Sr3N2 (space group Ia-3) (no spin) was studied in r²SCAN, where its volume equals 23.0 Å³ per atom.
the tetragonal Ti$_2$VGa (110) surface (space group P4/mmm, No. 123) was studied in r²SCAN, where its surface energy equals 2.06 J/m².
Within r²SCAN+U, the (010) surface of Mn5SiO12 (space group Cmmm) is found to have a surface energy of 1.28 J/m².
orthorhombic CsFeO$_2$ (space group Cmce, No. 64) was studied in HSE, where its calculated least direct gap equals 4.46 eV, its density equals 4.56 g/cm³ and its energy above competing phases equals 13 meV/atom.